Computed values

* Fe6TeO12 (space group R-3, No. 148): LDA+U spin-spiral wavenumber q (generalised Bloch theorem) 296 ° per nm
* Fe2MoO6 (space group R3m): LDA+U spin-spiral wavenumber q (generalised Bloch theorem) 366 ° per nm
* Cu5Sc2AlF24 (space group P2/m, No. 10): LDA+U spin-spiral wavenumber q (generalised Bloch theorem) 140 ° per nm
* FeAlO3 (space group C2/m): LDA+U spin-spiral wavenumber q (generalised Bloch theorem) 327 ° per nm
* Ni3TeO6 (space group R3): LDA+U spin-spiral wavenumber q (generalised Bloch theorem) 0 ° per nm
* Ti5FeSb6 (space group P-3m1, No. 164): DFT (LDA) spin-spiral wavenumber q (generalised Bloch theorem) 0 ° per nm